First-principles data

Q: What does ωB97X-D3(BJ) give for gaseous MoCpCl(CO)3⁻ (doublet, anion of: tricarbonylchloro(cyclopentadienyl)molybdenum)?
A: The shortest distance from the central molybdenum atom to a ligand carbon atom is 1.929 Å, the longest Mo–C distance from the central atom to a ligand is 2.498 Å, the r(Mo-Cl) is 2.785 Å, the smallest angle between two Mo–C bonds at the same Mo atom is 83 deg, the widest angle at molybdenum between two Mo–C bonds is 96 deg and the C-Mo-Cl bond angle (min.) is 76 deg.